rVV10 predicts that a neutral Bi-on-Te antisite defect (site 2 of 5) in monoclinic Bi3SbSTe5 [Cm] (30-atom supercell) (remark: doubtful) has a total magnetization of the cell of 0.125 Bohr magnetons and a largest atomic spin magnetic moment of 0.017 Bohr magnetons. r2SCAN+D3(BJ)-ATM gives a substitutional Hf impurity at the In site (site 2 of 5) in orthorhombic In5Al2PAs6 [Imm2] (substitution level 1/10) (remark: doubtful) a total magnetization of the cell of 0.179 Bohr magnetons and a largest atomic spin magnetic moment of 0.073 Bohr magnetons. r2SCAN predicts that C substituting for O (site 3 of 3) in SrTa4O11 [P6322] (1 in 22) has a total magnetization of the cell of 2 Bohr magnetons and a largest atomic spin magnetic moment of 1.123 Bohr magnetons. PBEsol gives Al substituting for Sn in SrSnF6 [R-3] (1 in 4) a total magnetization of the cell of 1 Bohr magnetons and a largest atomic spin magnetic moment of 0.157 Bohr magnetons. r2SCAN+D3(BJ)-ATM predicts that a substitutional Sn impurity at the P site in tavorite LiPVO4F (substitution level 1/4) has a total magnetization of the cell of 7 Bohr magnetons and a largest atomic spin magnetic moment of 1.616 Bohr magnetons. r2SCAN+D3(BJ)-ATM predicts that a substitutional Nb impurity at the Ge site in chalcopyrite CdGeP2 (substitution level 1/8) has a total magnetization of the cell of 1 Bohr magnetons and a largest atomic spin magnetic moment of 0.557 Bohr magnetons. PBEsol predicts that a substitutional Y impurity at the Sr site in tetragonal BaSrMnO4 [I4mm] (substitution level 1/4) (remark: doubtful: the moment doesn't fit the electron count, so bands are partly filled on this k-mesh) has a total magnetization of the cell of 0.778 Bohr magnetons and a largest atomic spin magnetic moment of 2.690 Bohr magnetons. PBEsol predicts that a substitutional Mg impurity at the Na site (6-fold site) in monoclinic Fr2Na3I5 [C2/m] (substitution level 1/9) (remark: doubtful: the moment doesn't fit the electron count, so bands are partly filled on this k-mesh) has a total magnetization of the cell of 0.750 Bohr magnetons and a largest atomic spin magnetic moment of 0.370 Bohr magnetons. PBEsol+SOC predicts that a substitutional Cr impurity at the Li site (site 1 of 2) in hexagonal LiO [P63/mmc] (substitution level 1/36) has a total magnetization of the cell of 3.001 Bohr magnetons, a largest atomic spin magnetic moment of 1.387 Bohr magnetons and a highest atom-resolved orbital moment mL in absolute value of 0.013 Bohr magnetons. DD-r2SCANH predicts that a neutral Co vacancy in LaCoN3 [P-1] (30-atom cell) has a total magnetization of the cell of 1 Bohr magnetons and a largest atomic spin magnetic moment of 1.657 Bohr magnetons. PBEsol predicts that a substitutional Zr impurity at the Cu site in delafossite CuAlO2 [R-3m] (substitution level 1/16) (remark: doubtful: the moment doesn't fit the electron count, so bands are partly filled on this k-mesh) has a total magnetization of the cell of 1.25 Bohr magnetons and a largest atomic spin magnetic moment of 0.269 Bohr magnetons. SCAN+rVV10 gives a substitutional Bi impurity at the Ti site (site 2 of 2) in orthorhombic HfTi2SiO8 [Cmm2] (substitution level 1/4) (remark: doubtful) a total magnetization of the cell of 0.500 Bohr magnetons and a largest atomic spin magnetic moment of 0.118 Bohr magnetons.